First-principles data

Sb3O4F in P21/c, O vacancy, site 4e at 0.38 0.17 0.53 / r²SCAN with HSE06 band edges (remark: further charges may be stable) / emission width at 300 K (electron capture at charge +2) 0.67 eV
(0001) HoLi<sub>3</sub>Sb<sub>2</sub> surface in #164, half a layer of Li termination above Li and Sb / DFT-r2SCAN / surface energy 0.50 J/m2